DFT results

The etch step (*Si)SiH2(OH) + H2O(g) → *SiH + SiH2(OH)2(g) (H2O breaking the last Si-Si back bond) on Si(111), with one H on each top Si atom (1.15 nm² cell) was studied in HSE06-D3(BJ)//r2SCAN+rVV10 with a ωB97M-V cluster correction (remark: r2SCAN+rVV10 missed its lab check on barriers), where its energy barrier from the adsorbed reactants to the transition state equals 1.40 eV, its E(TS) − E(separated reactants) equals 1.05 eV and its reverse barrier height measured from the adsorbed product state equals 2.06 eV.

The reaction MoF6 → MoF5* + F* at a full inhibitor layer of bis(dimethylamino)dimethylsilane (bound by SiMe2(NMe2)2 + H* → SiC4H12N* + C2H7N; 2.1 per nm²), less one molecule per cell, on amorphous SiO2 with 4.1 OH per nm² (1.45 nm² cell) was studied in HSE06-D3(BJ)//r2SCAN+rVV10 (remark: not checked against measurements; its electronic state is in doubt; one patch of a glass that a learned potential made; the reference layer relaxed to a lower form; the slab has a lower form), where its Ea from the adsorbed state equals 1.89 eV.